Calculations on a tantalum atom occupying a zirconium lattice site in NZP-type rubidium zirconium phosphate with r2SCAN with HSE06 band edges yield a luminescence band width at room temperature for capture of a hole by the defect with charge 0 of 0.84 eV.

Calculations on the (1 1 0) surface of tetragonal Mg₄MnTe₄Se in I-4, No. 82 (outermost layer half a layer of Te, subsurface Mn, from the bulk band edges) with hybrid DFT (HSE06) yield an ionization potential (IP) of 6.3 eV.